Calculated properties

Calculations on the reaction [C4H4N]* + MoO2Cl2 → Cl* + [C4H4N]MoO2Cl at a full inhibitor layer of pyrrole (bound by pyrrole + OH* → C4H4N* + H2O; 2.7 per nm²) on amorphous Al2O3 surface with an OH density of 7.2 nm⁻² (1.11 nm² slab cell, gas phase at 10 Pa) with transition-state theory on HSE06-D3(BJ)//r2SCAN+rVV10 (remark: not checked against measurements; one patch of a glass that a learned potential made; the slab has a lower form; with estimated vibrations) yield a decadic logarithm of the rate coefficient in s⁻¹ for reaction out of the adsorbed state at 400 °C of 2.3.